First-principles data

| Crystal | Case | Method | Remark | Result |
|---|---|---|---|---|
| amorphous Al2O3 with 7.2 OH/nm² | reaction O-[C3H9Si]* + MoOCl4 → O-MoOCl3* + [C3H9Si]Cl at a full inhibitor layer of (dimethylamino)trimethylsilane (bound by SiMe3(NMe2) + H* → SiC3H9* + C2H7N; 2.7 per nm²), less one molecule per cell,, 1.11 nm² cell | HSE06-D3(BJ)//r2SCAN+rVV10 | not checked against measurements; one patch of a glass that a learned potential made; the slab has a lower form | ΔE‡ relative to the separated reactants 0.11 eV; transition-state energy relative to the adsorbed state 1.12 eV; reaction energy to the adsorbed products, relative to the separated reactants -1.55 eV; overall energy change of reaction from isolated reactants to isolated products -0.82 eV |
| bare Ru(0001) surface | reaction Ru(chd)(CO)3 → C9H7O3Ru* + H* (by C-H scission; Ru(chd)(CO)3 = tricarbonyl(1,3-cyclohexadiene)ruthenium) at a full inhibitor layer of ethanol (bound by EtOH → C2H5O* + ½ H2; 5.7 per nm²), 1.57 nm² cell | r2SCAN+rVV10 | not checked against measurements; an unconfirmed saddle; the inhibitors move aside, over an unknown barrier | ΔE‡ relative to the separated reactants 1.27 eV; transition-state energy relative to the adsorbed state 1.74 eV; change in transition-state energy on inhibition, inhibited minus uninhibited, most favourable site on each surface 4.25 eV |
| bare Mo(110) | reaction MoO2Cl2 → MoO2Cl2* (between the inhibitors) at a full inhibitor layer of butylamine (bound by BuNH2 → C4H10N* + ½ H2; 5.9 per nm²), 1.54 nm² cell | r2SCAN+rVV10 | not checked against measurements; the inhibitors move aside, over an unknown barrier; the top may be a constrained point on the way into the layer | ΔE‡ relative to the separated reactants 1.24 eV |
| bare Cu(111) surface | reaction RuCp2 → C10H9Ru* + H* (by C-H scission; RuCp2 = bis(cyclopentadienyl)ruthenium) at a full inhibitor layer of butanethiol (bound by BuSH → C4H9S* + ½ H2; 6.1 per nm²), 1.48 nm² cell | optB88-vdW//r2SCAN+rVV10 | not checked against measurements; a surface atom is drawn up, over an unknown barrier; from a constrained structure, not a true saddle | ΔE‡ relative to the separated reactants 3.70 eV; transition-state energy relative to the adsorbed state 4.23 eV; change in transition-state energy on inhibition, inhibited minus uninhibited, most favourable site on each surface 3.30 eV |
| SiBCN glass (H atomic fraction 8%, model stoichiometry Si28B24N54C8H10) | reaction B-N + H2 → B-H + H-N of one molecule with one B-N bond, at one 1.55 Å bond picked for a low transition state, with the attacked B bonded to 3 N, and the leaving N to 2 B and 1 Si at angles of 105° and 118° to the bond | PBE0-D3(BJ) on r2SCAN+rVV10 geometries | barely checked against measurements; the glass is a bond-switching model; this glass's gap and easiest reactions may be those of defects; probably about 0.2 eV too low, to judge by coupled cluster on molecules | energy of the activated complex relative to the free gas and the bare glass 0.63 eV; barrier height from the molecule's lowest-energy configuration adjacent to the bond 0.82 eV |
| hydroxylated m-ZrO2(-111), bridging OH coverage 4.5 nm⁻² | reaction [C2H3O2]* + Ru(tmm)(CO)3 → [C2H3O2]Ru(tmm)(CO)2* + CO (Ru(tmm)(CO)3 = tricarbonyl(trimethylenemethane)ruthenium) at a full inhibitor layer of acetic acid (bound by AcOH + OH* → C2H3O2* + H2O; 4.5 per nm²), 1.33 nm² cell | rev-vdW-DF2//r2SCAN+rVV10 | not checked against measurements | ΔE‡ relative to the separated reactants 1.53 eV; transition-state energy relative to the adsorbed state 2.12 eV; reaction energy to the adsorbed products, relative to the separated reactants 1.24 eV; overall energy change of reaction from isolated reactants to isolated products 1.59 eV |
| amorphous SiO2 with 4.1 OH/nm² | reaction O-H* + Si2Cl6 → O-Si(SiCl3)Cl2* + HCl at a full inhibitor layer of (dimethylamino)trimethylsilane (bound by SiMe3(NMe2) + H* → SiC3H9* + C2H7N; 2.8 per nm²), less one molecule per cell,, 1.45 nm² cell | r2SCAN+rVV10 | not checked against measurements; one patch of a glass that a learned potential made; the slab has a lower form | ΔE‡ relative to the separated reactants 0.71 eV; transition-state energy relative to the adsorbed state 1.28 eV; change in transition-state energy on inhibition, inhibited minus uninhibited, most favourable site on each surface 0.69 eV; reaction energy to the adsorbed products, relative to the separated reactants -0.21 eV; overall energy change of reaction from isolated reactants to isolated products 0.11 eV |
| bare W(110) surface | reaction Si(OH)(OtBu)3 → Si(OtBu)3* + OH* (Si(OH)(OtBu)3 = tris(tert-butoxy)(hydroxy)silane), 1.13 nm² cell | rev-vdW-DF2//r2SCAN+rVV10 | r2SCAN+rVV10 missed its lab check on barriers; crowded by its periodic images; the saddle may be that of another motion | ΔE‡ relative to the separated reactants -1.51 eV; highest energy barrier from a minimum lying on the path itself 0.19 eV |
| amorphous Si3N4 surface with 4.3 NH2 nm⁻² and 4.3 NH nm⁻² | reaction Ru(tmm)(CO)3 → Ru(tmm)(CO)2* + CO (Ru(tmm)(CO)3 = tricarbonyl(trimethylenemethane)ruthenium) at a full inhibitor layer of trichloro(propyl)silane (bound by Si(nPr)Cl3 + H* → SiC3H7Cl2* + HCl; 2.6 per nm²), 1.16 nm² cell | HSE06-D3(BJ)//r2SCAN+rVV10 | not checked against measurements; a higher saddle may lie on the way; from a constrained structure, not a true saddle; its edge-sharing tetrahedra may be unusually reactive; one patch of a glass that a learned potential made; the slab has a lower form | ΔE‡ relative to the separated reactants 1.89 eV; transition-state energy relative to the adsorbed state 2.53 eV; change in transition-state energy on inhibition, inhibited minus uninhibited, most favourable site on each surface 1.05 eV |
| amorphous MoO3 slab with a surface OH density of 4.1 per nm², modeling the native oxide on molybdenum | reaction O-H* + MoO2Cl2 → O-MoO2Cl* + HCl at a full inhibitor layer of aniline (bound by aniline + OH* → C6H6N* + H2O; 2.7 per nm²), 1.46 nm² cell | optB88-vdW//r2SCAN+rVV10 | not checked against measurements; from a constrained structure, not a true saddle; one patch of a glass that a learned potential made | ΔE‡ relative to the separated reactants -0.04 eV; transition-state energy relative to the adsorbed state 0.94 eV; change in transition-state energy on inhibition, inhibited minus uninhibited, most favourable site on each surface -0.04 eV |
| bare amorphous HfO2 | reaction Hf(NMe2)4 → Hf(NMe2)3* + NMe2* (Hf(NMe2)4 = tetrakis(dimethylamido)hafnium), 1.19 nm² cell | rev-vdW-DF2//r2SCAN+rVV10 | r2SCAN+rVV10 missed its lab check on barriers; one patch of a glass that a learned potential made; other bonds change too | ΔE‡ relative to the separated reactants -2.93 eV |
| bare TiN(100) | reaction [C2H3O2]* + HfCl4 → Cl* + [C2H3O2]HfCl3* at a full inhibitor layer of acetic acid (bound by AcOH → C2H3O2* + ½ H2; 5.6 per nm²), 1.78 nm² cell | rev-vdW-DF2//r2SCAN+rVV10 | not checked against measurements; from a constrained structure, not a true saddle | ΔE‡ relative to the separated reactants 1.16 eV; transition-state energy relative to the adsorbed state 1.44 eV |